reaction CH2CHCHCH2O* + O* → CH2CHCCH2O* + OH* on the Ru(10-15) surface / RPBE//rev-vdW-DF2 / reaction barrier referenced to the separately adsorbed reactants: 2.43 eV
the gas-phase dissociative ionization e⁻ + SiHFClI → SiHFI + Cl⁺ + 2 e⁻ / PBE0-D3(BJ)//ωB97X-D3(BJ) (remark: not checked against measurements) / 0 K thermochemical limit for the reaction: 17.61 eV